Simulation summary

At the GGA-PBEsol level, Mg1 Mn3 O1 Te3 (C2) shows a mean distance between the oxygen site and the 4 closest atoms of 2.014 Å.
According to r²SCAN, Fe1 O1 P1 (P21/c) has a mean distance between the oxygen site and the 4 closest atoms of 2.003 Å.